Simulation summary

Task: estimate the RPBE result for a tungsten self-interstitial (W_i) in WSi2 (tungsten silicide) in I4/mmm, #139 (remark: the same calculation in r2SCAN missed its lab check on diffusion in compounds; its lowest form is W on Si's site plus Si interstitial; a lower path may exist; may not be converged with the cell's size).
Answer: basal-plane diffusion activation energy Q, E_f + E_m, stoichiometric composition at 300 °C 10.54 eV and defect formation energy plus migration barrier along the c axis, stoichiometric crystal at 300 °C 11.60 eV